When Be5ZnAs2Se3 [I-4m2] is calculated with r²SCAN+rVV10, the calculated VBM–CBM gap is 1.46 eV. When TiW5Re2 [R-3m] is calculated with DFT-r2SCAN, the bulk modulus B is 310 GPa. We ran DFT-r2SCAN on Ba₂Cu₂KRb₃ [P3m1] and found that its calculated VBM–CBM gap is 0.00 eV. We ran strained cells' levels (r²SCAN, without spin-orbit coupling) on BiCu₃La₃Sb₃ [R3c] (temperature: 900, bands: hse06, carriers: holes, doping: 19) and found that its deformation potential E_def of the valence band is 1.4 eV.